Relaxed structures from a DFT study of O on C's site near the interface of SiO2 on the polar faces of 4H-SiC

They can include metastable forms and reference structures, such as a clean host or a free molecule. Learned potentials proposed many of the starting structures, and made any amorphous part.

A periodic cell (C90H8O64Si120), relaxed in r2SCAN:
282
Lattice="11.0972 0 0 -0.4268 11.089 0 -0.8096 0.6209 25.9901" pbc="T T T"
C 4.068 4.644 0.492
C 4.94 1.645 0.645
C 3.18 7.636 0.615
C 7.971 1.049 0.731
C 0.982 5.31 0.721
C 6.168 6.873 0.687
C 8.286 9.037 0.691
C 10.861 0.122 0.754
C 1.896 2.393 0.754
C 10.024 3.06 0.776
C 7.045 3.901 0.765
C 9.196 6.078 0.808
C 0.196 8.3 0.794
C 5.314 9.828 0.776
C 2.328 10.571 0.75
Si 3.635 2.91 1.229
Si 2.764 5.864 1.161
Si 6.608 2.186 1.338
Si 5.748 5.14 1.28
Si 7.865 7.331 1.341
Si 4.888 8.096 1.322
Si 1.908 8.83 1.335
Si 7.045 10.331 1.264
Si 1.47 0.672 1.372
Si 0.616 3.588 1.378
Si 8.75 4.329 1.381
Si -0.212 6.597 1.428
Si 9.995 9.51 1.368
Si 4.044 11.053 1.356
Si 9.646 1.375 1.488
C 2.767 5.859 3.117
C 6.613 2.166 3.226
C 3.636 2.914 3.156
C 5.745 5.126 3.182
C 7.893 7.333 3.225
C 4.894 8.086 3.207
C 1.923 8.82 3.225
C 7.053 10.325 3.184
C 4.051 11.05 3.235
C 1.486 0.682 3.253
C 9.623 1.402 3.323
C 0.635 3.622 3.257
C 8.754 4.372 3.254
C -0.202 6.587 3.283
C 10.019 9.535 3.251
Si 5.328 3.403 3.832
Si 2.357 4.143 3.814
Si 7.455 5.609 3.845
Si 4.466 6.356 3.814
Si 1.516 7.09 3.849
Si 6.609 8.585 3.828
Si 6.19 0.444 3.852
Si 3.202 1.193 3.851
Si 0.232 1.909 3.918
Si 8.32 2.648 3.88
Si 10.465 4.86 3.886
Si 9.6 7.819 3.882
Si 3.625 9.322 3.859
Si 0.639 10.041 3.877
Si 8.747 10.765 3.89
C 6.195 0.437 5.744
C 5.336 3.401 5.733
C 2.364 4.149 5.726
C 7.464 5.614 5.738
C 4.474 6.362 5.719
C 6.612 8.583 5.728
C 3.209 1.192 5.755
C 0.231 1.913 5.796
C 8.328 2.651 5.759
C 10.47 4.87 5.766
C 1.518 7.098 5.751
C 9.608 7.826 5.767
C 3.631 9.324 5.755
C 0.649 10.049 5.775
C 8.752 10.773 5.771
Si 1.514 0.684 6.413
Si 9.608 1.413 6.382
Si 6.616 2.16 6.362
Si 3.633 2.917 6.375
Si 0.666 3.648 6.38
Si 8.755 4.382 6.364
Si 5.751 5.133 6.354
Si 2.786 5.866 6.383
Si -0.191 6.601 6.372
Si 7.886 7.346 6.358
Si 4.906 8.084 6.365
Si 1.936 8.824 6.401
Si 10.038 9.551 6.397
Si 7.043 10.297 6.384
Si 4.062 11.046 6.386
C 6.621 2.16 8.237
C 8.764 4.385 8.24
C 5.749 5.14 8.24
C 7.886 7.355 8.235
C 1.522 0.686 8.314
C 9.614 1.412 8.256
C 3.635 2.916 8.268
C 0.674 3.65 8.261
C 2.785 5.868 8.286
C -0.182 6.611 8.251
C 4.909 8.086 8.259
C 1.945 8.833 8.304
C 10.047 9.559 8.282
C 7.051 10.302 8.271
C 4.074 11.05 8.283
Si 10.067 3.13 8.849
Si 7.024 3.894 8.823
Si 9.191 6.143 8.826
Si 7.905 0.942 8.9
Si 4.92 1.695 8.902
Si 1.941 2.422 8.932
Si 4.058 4.63 8.92
Si 1.078 5.369 8.916
Si 6.184 6.861 8.893
Si 3.216 7.591 8.932
Si 0.234 8.331 8.915
Si 8.333 9.068 8.895
Si 5.347 9.804 8.904
Si -0.626 11.287 8.919
Si 2.393 10.556 8.97
C 10.075 3.119 10.712
C 7.022 3.907 10.669
C 9.189 6.154 10.675
C 7.907 0.947 10.808
C 4.942 1.737 10.789
C 1.939 2.427 10.846
C 4.057 4.627 10.836
C 1.071 5.362 10.829
C 6.177 6.867 10.801
C 3.216 7.589 10.847
C 0.238 8.329 10.809
C 8.345 9.061 10.787
C 5.377 9.793 10.79
C -0.622 11.295 10.815
C 2.44 10.571 10.911
Si 8.764 4.391 11.101
Si 9.61 1.445 11.446
Si 6.648 2.23 11.408
Si 5.788 5.126 11.396
Si -0.235 6.589 11.404
Si 7.899 7.326 11.393
Si 10.048 9.565 11.41
Si 7.073 10.285 11.412
Si 1.522 0.697 11.456
Si 3.639 2.901 11.499
Si 0.625 3.636 11.465
Si 2.782 5.856 11.468
Si 4.909 8.108 11.487
Si 1.94 8.828 11.472
Si 4.256 11.118 11.51
C 8.747 4.369 12.825
C 1.442 0.686 13.318
C 6.652 2.244 13.33
C 5.806 5.112 13.284
C -0.304 6.536 13.305
C 7.885 7.294 13.293
C 1.824 8.751 13.35
C 10.008 9.572 13.284
C 7.042 10.278 13.296
C 9.561 1.466 13.416
C 0.562 3.622 13.422
C 2.78 5.835 13.377
C 3.617 2.836 13.482
C 4.867 8.133 13.465
Si 6.167 0.473 13.726
Si 7.636 5.458 13.806
Si 8.359 2.906 13.869
Si 10.193 4.805 13.86
Si 1.386 7.024 13.927
Si 9.584 7.828 13.858
Si 0.591 10.046 13.932
Si 8.717 10.793 13.936
Si 0.17 1.88 14.015
Si 5.363 3.42 13.965
Si 4.535 6.322 13.95
Si 6.645 8.558 13.977
Si 2.253 4.154 14.056
Si 3.04 1.131 14.15
Si 3.399 9.123 14.227
O 3.463 10.773 14.189
C 8.718 4.42 15.151
O 5.985 0.483 15.381
H 1.237 7.048 15.378
O 9.538 7.962 15.491
O 5.523 3.628 15.599
O 4.737 6.152 15.581
O 6.986 8.579 15.606
O 0.688 10.246 15.578
O 8.722 10.534 15.571
O 2.746 1.313 15.747
O 0.24 1.631 15.687
O 1.979 4.422 15.667
O 3.216 8.694 15.779
Si 8.484 9.021 16.143
H 8.694 4.45 16.237
Si 1.394 0.599 16.311
Si 5.153 4.9 16.535
Si 6.13 0.68 16.981
H 10.262 1.69 17.061
Si 2.347 5.01 17.137
O 2.301 6.62 17.243
O 7.389 1.663 17.253
Si 2.961 8.095 17.261
O 3.855 4.506 17.42
O 4.83 1.401 17.655
O 6.232 5.298 17.663
O 8.759 8.958 17.711
O 5.905 10.297 17.668
O 4.427 8.034 17.922
O 1.133 11.476 17.896
O 9.934 1.491 17.952
O 1.984 9.033 18.14
Si 8.503 2.09 18.349
O 1.444 4.392 18.323
O 8.61 3.72 18.454
Si 5.519 9.01 18.591
O 8.914 6.441 18.662
Si 8.369 7.953 18.917
O 6.757 8.047 18.976
Si 1.421 10.29 18.992
Si 4.566 2.15 19.076
O 3.011 2.527 19.301
O 5.521 3.408 19.324
Si 5.867 4.983 19.252
Si 8.671 5.02 19.428
Si 1.867 3.588 19.676
O 0.013 10.003 19.705
O 8.075 1.415 19.759
H 4.798 5.826 19.778
O 4.892 9.55 19.966
O 7.216 5.187 20.128
O 5 1.107 20.22
O 0.536 2.863 20.249
O 2.499 10.63 20.175
O 9.011 8.527 20.275
O 9.816 4.785 20.538
Si 4.061 10.737 20.65
Si 10.023 9.653 20.84
O 2.393 4.6 20.863
Si 8.604 1.141 21.257
Si -0.538 3.541 21.272
O 9.161 10.94 21.306
O 9.47 2.442 21.706
O 1.047 6.685 21.742
O -0.281 9.008 22.097
O 7.3 0.933 22.206
Si 1.621 5.219 22.158
O 4.49 10.662 22.211
O 0.361 4.207 22.472
Si 0.195 7.624 22.754
Si 5.591 11.506 23.066
O 9.972 6.774 23.194
O 2.512 5.469 23.491
O 5.2 1.548 23.843
O 1.16 7.915 24.03
O 8.826 4.466 24.098
O 4.139 3.706 24.223
O 9.778 2.046 24.309
O 5.067 6.005 24.291
O 3.946 8.205 24.258
O 6.692 8.243 24.272
O 2.387 10.13 24.324
O 8.705 10.395 24.323
O 6.148 10.636 24.294
O 0.002 11.241 24.326
O 2.611 1.606 24.37
Si 9.596 5.874 24.472
Si 3.675 5.178 24.59
Si 4.071 2.213 24.755
Si 5.326 7.523 24.808
Si 2.449 8.574 24.755
Si 7.32 9.675 24.827
Si 1.5 11.332 24.899
Si 9.637 11.638 24.879
Si 8.805 3.127 25.041
O 7.456 2.142 25.32
O -0.083 5.666 25.282
O 8.566 6.777 25.35
H 1.004 3.026 25.649
H 6.268 4.509 25.66
H -0.632 8.873 25.688
H 4.473 10.462 25.673

A periodic cell (C90H8O64Si120, charge +1, net moment 1 μB), relaxed in r2SCAN:
282
Lattice="11.0972 0 0 -0.4268 11.089 0 -0.8096 0.6209 25.9901" pbc="T T T"
C 4.06 4.657 0.49
C 4.933 1.656 0.641
C 3.171 7.65 0.614
C 7.962 1.064 0.727
C 0.973 5.325 0.716
C 6.159 6.886 0.687
C 8.28 9.049 0.696
C 2.319 10.585 0.749
C 10.852 0.136 0.754
C 1.887 2.406 0.75
C 10.014 3.075 0.775
C 7.034 3.914 0.766
C 9.186 6.092 0.805
C 0.186 8.314 0.794
C 5.304 9.84 0.776
Si 3.627 2.922 1.221
Si 2.755 5.878 1.154
Si 6.598 2.199 1.335
Si 5.739 5.154 1.277
Si 7.855 7.344 1.34
Si 4.879 8.109 1.319
Si 1.899 8.843 1.33
Si 7.036 10.344 1.258
Si 1.461 0.686 1.367
Si 0.606 3.603 1.37
Si 8.74 4.342 1.376
Si -0.222 6.61 1.423
Si 9.986 9.524 1.366
Si 4.035 11.066 1.352
Si 9.635 1.388 1.483
C 2.756 5.871 3.116
C 6.6 2.178 3.227
C 3.625 2.925 3.154
C 5.733 5.139 3.184
C 7.88 7.345 3.227
C 4.883 8.098 3.208
C 1.911 8.832 3.224
C 7.039 10.337 3.184
C 4.04 11.062 3.235
C 1.474 0.694 3.252
C 9.608 1.413 3.322
C 0.623 3.635 3.253
C 8.741 4.384 3.253
C -0.215 6.599 3.28
C 10.006 9.547 3.252
Si 6.177 0.456 3.847
Si 3.19 1.206 3.843
Si 5.316 3.415 3.827
Si 2.345 4.154 3.806
Si 7.443 5.621 3.842
Si 4.454 6.368 3.811
Si 1.503 7.1 3.839
Si 6.597 8.597 3.825
Si 0.217 1.922 3.908
Si 8.306 2.66 3.875
Si 10.451 4.872 3.879
Si 9.587 7.83 3.878
Si 3.612 9.333 3.853
Si 0.625 10.052 3.869
Si 8.732 10.777 3.887
C 6.18 0.447 5.748
C 5.323 3.413 5.734
C 2.35 4.158 5.723
C 7.451 5.625 5.74
C 4.462 6.374 5.724
C 1.502 7.105 5.743
C 6.597 8.594 5.733
C 3.193 1.203 5.753
C 0.212 1.925 5.789
C 8.31 2.662 5.76
C 10.453 4.88 5.763
C 9.592 7.836 5.766
C 3.616 9.333 5.756
C 0.631 10.058 5.771
C 8.732 10.783 5.776
Si 1.493 0.696 6.393
Si 9.59 1.425 6.374
Si 6.6 2.171 6.358
Si 3.621 2.928 6.366
Si 0.649 3.659 6.369
Si 8.739 4.392 6.361
Si 5.739 5.143 6.35
Si 2.771 5.876 6.372
Si -0.207 6.609 6.364
Si 7.872 7.356 6.356
Si 4.893 8.097 6.364
Si 1.917 8.828 6.383
Si 10.02 9.559 6.391
Si 7.023 10.306 6.386
Si 4.047 11.056 6.376
C 6.604 2.167 8.246
C 8.746 4.393 8.245
C 5.739 5.15 8.242
C -0.2 6.617 8.248
C 7.871 7.365 8.24
C 1.495 0.699 8.295
C 9.592 1.423 8.254
C 3.623 2.927 8.269
C 0.656 3.66 8.254
C 2.77 5.878 8.279
C 4.896 8.1 8.273
C 1.921 8.831 8.287
C 10.024 9.566 8.284
C 7.024 10.312 8.292
C 4.05 11.059 8.287
Si 10.052 3.139 8.843
Si 7.009 3.9 8.827
Si 9.174 6.149 8.824
Si 7.891 0.952 8.904
Si 4.904 1.707 8.894
Si 1.923 2.435 8.91
Si 4.046 4.648 8.907
Si 1.064 5.379 8.905
Si 6.174 6.868 8.893
Si 3.199 7.597 8.921
Si 0.212 8.334 8.905
Si 8.309 9.077 8.901
Si 5.32 9.817 8.917
Si 2.349 10.553 8.911
Si -0.652 11.296 8.902
C 10.065 3.124 10.71
C 7.004 3.896 10.684
C 9.173 6.156 10.678
C 7.898 0.956 10.826
C 4.911 1.724 10.816
C 1.926 2.439 10.824
C 4.052 4.65 10.823
C 1.061 5.371 10.821
C 6.17 6.874 10.802
C 3.203 7.592 10.837
C 0.216 8.332 10.806
C 8.307 9.078 10.804
C 2.363 10.556 10.837
C -0.649 11.302 10.801
C 5.312 9.826 10.863
Si 8.752 4.391 11.104
Si 1.488 0.706 11.396
Si 6.64 2.215 11.426
Si 5.784 5.13 11.398
Si -0.246 6.591 11.4
Si 7.89 7.331 11.397
Si 10.027 9.572 11.402
Si 7.039 10.313 11.438
Si 4.061 11.103 11.357
Si 9.611 1.456 11.453
Si 3.617 2.948 11.474
Si 0.616 3.648 11.451
Si 2.769 5.867 11.464
Si 4.892 8.084 11.505
Si 1.923 8.812 11.457
C 8.754 4.364 12.83
O 4.573 0.318 13.166
C 1.536 0.668 13.253
C 5.832 5.094 13.286
C -0.292 6.543 13.301
C 7.902 7.3 13.296
C 1.874 8.765 13.338
C 10.02 9.583 13.275
C 6.989 10.305 13.335
C 9.617 1.465 13.45
C 6.66 2.219 13.372
C 0.579 3.631 13.405
C 2.782 5.855 13.372
C 3.609 2.948 13.453
C 4.91 8.034 13.461
Si 7.653 5.46 13.814
Si 6.233 0.515 13.936
Si 3.178 1.214 13.921
Si 8.394 2.911 13.893
Si 10.209 4.809 13.858
Si 1.4 7.038 13.93
Si 9.599 7.832 13.858
Si 0.635 10.037 13.898
Si 8.736 10.797 13.949
Si 0.271 1.881 14.008
Si 5.377 3.436 13.974
Si 2.251 4.199 14.047
Si 4.549 6.271 13.961
Si 6.649 8.533 13.993
Si 3.487 8.997 14.295
C 8.739 4.426 15.16
H 1.231 7.041 15.38
O 5.889 0.438 15.501
O 3.063 0.926 15.522
O 9.547 7.964 15.487
O 0.697 10.201 15.539
O 5.532 3.592 15.606
O 4.728 6.089 15.594
O 6.989 8.574 15.616
O 8.723 10.529 15.576
O 0.548 1.663 15.659
O 1.99 4.404 15.666
O 3.17 8.52 15.815
Si 1.617 0.51 16.219
H 8.722 4.458 16.246
Si 8.492 9.014 16.151
Si 5.147 4.847 16.563
Si 6.126 0.662 17.103
H 10.434 1.796 17.117
Si 2.341 4.931 17.166
O 7.421 1.615 17.266
O 2.291 6.532 17.332
Si 2.955 8.003 17.331
O 3.851 4.422 17.433
O 4.84 1.429 17.727
O 6.223 5.245 17.689
O 8.759 8.952 17.713
O 5.886 10.272 17.752
O 1.345 11.443 17.809
O 9.993 1.483 17.917
O 4.433 7.989 17.97
O 1.974 8.963 18.178
Si 8.561 2.073 18.338
O 1.435 4.266 18.32
O 8.641 3.704 18.434
O 8.941 6.428 18.653
Si 5.525 8.958 18.656
Si 8.4 7.939 18.925
O 6.786 8.012 19.002
Si 1.476 10.282 18.978
Si 4.578 2.137 19.172
Si 5.884 4.971 19.294
O 3.02 2.475 19.4
O 5.511 3.407 19.425
Si 8.703 5.004 19.418
O 8.132 1.392 19.741
Si 1.857 3.534 19.719
O 0.033 10.101 19.66
H 4.83 5.84 19.808
O 4.912 9.48 20.041
O 7.256 5.17 20.13
O 2.539 10.599 20.174
O 5.052 1.054 20.258
O 0.533 2.809 20.299
O 9.076 8.537 20.251
O 9.851 4.765 20.521
Si 4.087 10.692 20.693
Si 10.07 9.684 20.812
O 2.369 4.594 20.863
Si 8.615 1.13 21.261
Si -0.541 3.526 21.299
O 9.187 10.942 21.311
O 9.443 2.45 21.725
O 1.041 6.681 21.739
O -0.218 9.027 22.052
O 7.299 0.908 22.188
Si 1.609 5.219 22.165
O 4.491 10.634 22.256
O 0.352 4.208 22.492
Si 0.203 7.64 22.742
Si 5.595 11.509 23.078
O 9.966 6.812 23.19
O 2.508 5.475 23.49
O 5.199 1.568 23.824
O 1.16 7.924 24.024
O 8.822 4.489 24.095
O 4.144 3.721 24.226
O 9.767 2.062 24.312
O 5.062 6.021 24.29
O 3.941 8.222 24.259
O 6.683 8.265 24.27
O 2.377 10.144 24.323
O 8.706 10.403 24.326
O 6.156 10.669 24.324
O -0.004 11.264 24.323
O 2.61 1.62 24.365
Si 9.589 5.901 24.464
Si 3.672 5.191 24.588
Si 4.072 2.225 24.747
Si 5.32 7.539 24.806
Si 2.443 8.589 24.752
Si 7.321 9.687 24.833
Si 1.494 11.349 24.894
Si 9.63 11.653 24.878
Si 8.794 3.148 25.037
O 7.443 2.165 25.318
O -0.093 5.685 25.277
O 8.558 6.798 25.348
H 0.995 3.038 25.645
H 6.255 4.522 25.661
H -0.643 8.889 25.688
H 4.461 10.472 25.674

A periodic cell (C90H8O64Si120), relaxed in r2SCAN:
282
Lattice="11.0972 0 0 -0.4268 11.089 0 -0.8096 0.6209 25.9901" pbc="T T T"
C 4.06 4.646 0.492
C 4.933 1.647 0.644
C 3.172 7.638 0.616
C 7.963 1.05 0.731
C 0.973 5.311 0.721
C 6.16 6.874 0.687
C 8.279 9.038 0.693
C 10.853 0.124 0.754
C 1.888 2.394 0.754
C 10.015 3.062 0.776
C 7.037 3.902 0.766
C 9.187 6.079 0.809
C 0.188 8.301 0.795
C 5.306 9.829 0.776
C 2.32 10.572 0.751
Si 3.628 2.912 1.228
Si 2.756 5.866 1.16
Si 6.6 2.188 1.339
Si 5.74 5.142 1.28
Si 7.857 7.333 1.343
Si 4.881 8.097 1.322
Si 1.9 8.831 1.335
Si 7.037 10.332 1.263
Si 1.462 0.674 1.371
Si 0.608 3.59 1.377
Si 8.742 4.33 1.382
Si -0.221 6.598 1.428
Si 9.988 9.511 1.368
Si 4.037 11.055 1.355
Si 9.638 1.376 1.487
C 2.76 5.86 3.117
C 6.606 2.168 3.227
C 3.629 2.915 3.156
C 5.738 5.128 3.183
C 7.885 7.334 3.227
C 4.888 8.087 3.208
C 1.915 8.821 3.225
C 7.045 10.326 3.184
C 4.045 11.051 3.235
C 1.478 0.683 3.253
C 9.614 1.403 3.322
C 0.628 3.624 3.256
C 8.746 4.373 3.255
C -0.21 6.588 3.283
C 10.011 9.536 3.252
Si 3.195 1.195 3.849
Si 5.321 3.405 3.833
Si 2.35 4.145 3.813
Si 7.448 5.61 3.847
Si 4.459 6.357 3.815
Si 1.509 7.089 3.848
Si 6.602 8.586 3.829
Si 6.183 0.446 3.851
Si 0.223 1.911 3.915
Si 8.313 2.65 3.88
Si 10.457 4.861 3.886
Si 9.592 7.82 3.884
Si 3.618 9.322 3.858
Si 0.631 10.042 3.875
Si 8.739 10.767 3.89
C 6.189 0.439 5.745
C 5.33 3.404 5.734
C 2.357 4.15 5.725
C 7.458 5.615 5.741
C 4.469 6.362 5.722
C 1.511 7.096 5.748
C 6.606 8.584 5.73
C 3.202 1.194 5.753
C 0.223 1.916 5.792
C 8.322 2.653 5.759
C 10.462 4.87 5.767
C 9.6 7.826 5.768
C 3.625 9.323 5.755
C 0.641 10.049 5.773
C 8.745 10.774 5.771
Si 1.504 0.687 6.405
Si 9.601 1.415 6.382
Si 6.611 2.164 6.36
Si 3.626 2.92 6.372
Si 0.659 3.649 6.381
Si 8.748 4.383 6.369
Si 5.745 5.134 6.36
Si 2.78 5.866 6.385
Si -0.198 6.6 6.374
Si 7.879 7.347 6.363
Si 4.9 8.085 6.367
Si 1.928 8.82 6.394
Si 10.03 9.551 6.398
Si 7.036 10.299 6.384
Si 4.056 11.047 6.381
C 6.619 2.164 8.237
C 8.758 4.386 8.246
C 5.745 5.141 8.248
C 7.879 7.356 8.241
C 1.51 0.689 8.301
C 9.607 1.415 8.256
C 3.629 2.92 8.264
C 0.67 3.65 8.262
C 2.781 5.868 8.288
C -0.188 6.608 8.252
C 4.904 8.086 8.263
C 1.934 8.825 8.292
C 10.038 9.558 8.283
C 7.045 10.305 8.274
C 4.066 11.051 8.281
Si 7.02 3.896 8.834
Si 9.185 6.144 8.832
Si 7.902 0.946 8.903
Si 4.917 1.709 8.886
Si 1.937 2.423 8.931
Si 10.064 3.132 8.853
Si 4.054 4.631 8.929
Si 1.075 5.37 8.921
Si 6.179 6.861 8.905
Si 3.211 7.59 8.935
Si 0.225 8.327 8.914
Si 8.324 9.069 8.901
Si 5.345 9.801 8.899
Si 2.367 10.547 8.931
Si -0.634 11.288 8.916
C 10.078 3.12 10.715
C 7.018 3.904 10.685
C 9.184 6.156 10.68
C 7.912 0.953 10.815
C 4.937 1.732 10.774
C 1.94 2.422 10.843
C 4.058 4.621 10.845
C 1.072 5.362 10.832
C 6.17 6.872 10.813
C 3.212 7.586 10.848
C 0.228 8.326 10.805
C 8.327 9.068 10.796
C 5.359 9.804 10.798
C -0.627 11.292 10.811
C 2.404 10.555 10.855
Si 8.765 4.392 11.11
Si 4.148 11.097 11.317
Si 1.516 0.691 11.444
Si 6.653 2.223 11.421
Si 5.784 5.129 11.416
Si -0.235 6.587 11.412
Si 7.893 7.327 11.405
Si 10.04 9.562 11.408
Si 7.064 10.304 11.425
Si 9.623 1.448 11.456
Si 3.636 2.896 11.525
Si 0.632 3.635 11.469
Si 2.785 5.852 11.481
Si 4.896 8.111 11.52
Si 1.93 8.812 11.473
C 8.768 4.378 12.833
O 4.461 11.337 12.964
C 1.503 0.642 13.298
C 5.813 5.119 13.304
C -0.288 6.539 13.311
C 7.888 7.301 13.303
C 1.831 8.753 13.337
C 10.008 9.563 13.278
C 7.053 10.306 13.321
C 9.613 1.466 13.43
C 6.697 2.257 13.368
C 0.59 3.617 13.418
C 2.794 5.827 13.384
C 3.632 2.801 13.504
C 4.86 8.159 13.488
Si 7.648 5.462 13.816
Si 6.3 0.528 13.862
Si 8.407 2.921 13.883
Si 10.223 4.809 13.863
Si 1.416 7.031 13.928
Si 9.591 7.823 13.864
Si 0.598 10.024 13.914
Si 8.755 10.793 13.939
Si 0.253 1.867 14.012
Si 5.362 3.424 13.985
Si 4.534 6.35 13.97
Si 6.634 8.565 13.991
Si 3.197 0.896 14.125
Si 2.29 4.127 14.061
Si 3.35 9.311 14.305
C 8.75 4.428 15.159
O 5.876 0.464 15.436
H 1.251 7.047 15.377
O 9.541 7.963 15.496
O 5.533 3.631 15.619
O 4.73 6.151 15.602
O 6.989 8.596 15.617
O 0.659 10.216 15.563
O 8.735 10.538 15.575
O 2.874 1.14 15.731
O 0.361 1.64 15.682
O 1.993 4.4 15.672
O 3.147 8.685 15.816
Si 8.492 9.025 16.148
H 8.732 4.458 16.245
Si 1.467 0.548 16.291
Si 5.145 4.898 16.554
Si 6.105 0.677 17.042
H 10.323 1.732 17.064
Si 2.34 4.986 17.145
O 7.394 1.635 17.242
O 2.282 6.591 17.27
Si 2.93 8.074 17.287
O 3.851 4.492 17.441
O 4.831 1.426 17.71
O 6.22 5.289 17.691
O 8.752 8.962 17.718
O 5.878 10.29 17.7
O 9.95 1.512 17.93
O 4.404 8.021 17.941
O 1.165 11.445 17.885
O 1.953 8.986 18.199
Si 8.512 2.087 18.334
O 1.43 4.354 18.321
O 8.589 3.717 18.455
Si 5.496 8.992 18.613
O 8.903 6.441 18.66
Si 8.361 7.953 18.921
O 6.748 8.041 18.983
Si 1.414 10.278 19.007
Si 4.554 2.158 19.135
O 2.996 2.511 19.344
Si 5.854 4.993 19.282
O 5.496 3.422 19.393
Si 8.66 5.02 19.427
O 8.087 1.399 19.74
Si 1.846 3.575 19.689
O -0.006 10.035 19.715
H 4.794 5.849 19.803
O 4.88 9.535 19.991
O 7.214 5.193 20.143
O 2.49 10.621 20.195
O 4.993 1.097 20.26
O 0.517 2.85 20.265
O 9.005 8.528 20.277
O 9.81 4.783 20.531
Si 4.048 10.722 20.674
Si 10.011 9.659 20.846
O 2.368 4.6 20.866
Si 8.589 1.139 21.252
Si -0.558 3.54 21.279
O 9.144 10.939 21.322
O 9.441 2.449 21.707
O 1.033 6.687 21.747
O -0.289 9.012 22.099
O 7.279 0.931 22.192
Si 1.601 5.219 22.162
O 4.478 10.643 22.235
O 0.339 4.21 22.479
Si 0.183 7.628 22.757
Si 5.581 11.504 23.069
O 9.959 6.779 23.197
O 2.498 5.467 23.493
O 5.191 1.551 23.84
O 1.148 7.917 24.034
O 8.815 4.468 24.099
O 4.131 3.709 24.224
O 9.767 2.047 24.309
O 5.056 6.008 24.29
O 3.936 8.206 24.26
O 6.68 8.248 24.271
O 2.377 10.131 24.325
O 8.701 10.393 24.326
O 6.149 10.648 24.303
O -0.006 11.246 24.326
O 2.603 1.609 24.37
Si 9.585 5.877 24.473
Si 3.664 5.18 24.59
Si 4.064 2.216 24.754
Si 5.316 7.525 24.808
Si 2.439 8.576 24.756
Si 7.314 9.676 24.829
Si 1.492 11.334 24.899
Si 9.629 11.639 24.879
Si 8.795 3.13 25.041
O 7.446 2.146 25.32
O -0.095 5.669 25.282
O 8.554 6.779 25.351
H 0.997 3.028 25.648
H 6.26 4.51 25.661
H -0.64 8.875 25.689
H 4.465 10.462 25.674
